First-principles data

Crystal & Symmetry & System & Theory & Remark & Result \\
\hline
ordered AgGaSe₁.₅S₀.₅ & C2, #5 & - & DFT (PBEsol) & - & theoretical density 5.522 g/cm3; average nearest-neighbor distance 2.400 Å; cell length a 12.38 Å; unit-cell edge length b 5.918 Å; c lattice constant 5.800 Å; β (conventional cell) 117.9 degrees \\
MgSn2Br6 & P-31m & - & DFT (PBEsol) & doubtful & ε(0) 19 \\
α-elemental tantalum & - & tungsten on a lattice site, 1 in every 32 substituted & DFT (PBE) & - & density of states N(E) averaged over approximately EF ± 0.4 eV 1.251 states/eV per atom \\
ScTaMnCo(110) & P4mm, #99 & 4.3 Å thick film & DFT (PBEsol) & doubtful & average nearest-neighbor distance 2.362 Å; z_max − z_min of the slab's atomic positions 2.584 Å; shortest interatomic distance d_min 2.271 Å \\
CrB-type calcium monosilicide(001) & Cmcm, #63 & 9.7 Å thick film & DFT (PBE) & - & γ_surf 0.8 J m-2 \\
monoclinic caustic soda(010) & P2₁/m, #11 & 15.2 Å thick film & PBE+D3 & - & ionization potential 3.8 eV \\
ordered Sn₀.₅Ge₀.₅S₀.₅Se₀.₅ & P2₁/m, #11 & ultrathin sheet, number of layers: 2 & PBE0@PBE & - & ionization potential 5.2 eV \\
CuAl3 & C2/m & (010) surface, 8.4 Å film & DFT (r2SCAN) & - & γ_surf 1.0 J m-2 \\